DFT results

Compound; Symmetry; System; Functional; Remark; Result
cubic CoSi₂; No. 225; point defect Irᵢ; PBEsol on r2SCAN geometries; "not checked against measurements; it pushes an atom of Co off its site"; solution energy (against bulk Ir) -0.68 eV
β-Si3N4; P63/m; B on Si's site next to Ti on Si's site, in its lowest form at each charge; DD-r2SCAN; "the pair may not be bound; the supercell may bias an open shell's anisotropy; not checked against measurements"; "slope of the formation energy with tensile biaxial strain in the (001) plane (charge -2, Fermi level at the valence band top) -6 meV/%; slope of the formation energy with tensile strain under uniaxial stress along [100] (charge -2, Fermi level at the valence band top, minimum over orientations) -67 meV/%; slope of the formation energy with tensile strain under uniaxial stress along [100] (charge -2, Fermi level at the valence band top, maximum over orientations) 42 meV/%"
AuAl2; Fm-3m; Ni on Au's site; RPBE on r2SCAN geometries; not checked against measurements; solution energy (against bulk Ni and bulk Au) -0.19 eV
orthorhombic MgZnO₂; No. 26; point defect Ni(Zn), atomically ordered alloy; HSE06; this method missed its lab check on levels; "zero phonon line (electron capture at charge +1) 2.39 eV; relaxation energy (electron capture at charge +1) 1.15 eV; mean phonon energy (electron capture at charge +1) 77 meV; lower bound on the Huang Rhys factor (electron capture at charge +1) 14.9; classical barrier to nonradiative capture (electron capture at charge +1) 0.33 eV; emission peak if radiative (electron capture at charge +1) 1.23 eV"